First-principles data

clean Cu(111) compared with amorphous SiO<sub>2</sub> with an OH density of 4.1 nm⁻², initial uptake of Hf(NO3)4 after the inhibitor aniline (100 Pa; a full layer wherever it stays), precursor pressure at the surface 10 Pa; transition-state theory on optB88-vdW//r2SCAN+rVV10 (no better than guessing on published processes) (remark: r2SCAN+rVV10 missed its lab check on sticking probabilities; first steps on ideal surfaces, not a film's selectivity; one patch of a glass that a learned potential made; the slab has a lower form; this approach missed its lab check on selectivity; uptake on Cu(111) is rough); orders of magnitude by which uptake on Cu(111) is faster than on SiO<sub>2</sub> at 250 °C: 2.4; orders of magnitude by which uptake on Cu(111) is faster than on SiO<sub>2</sub> at 350 °C: 3.0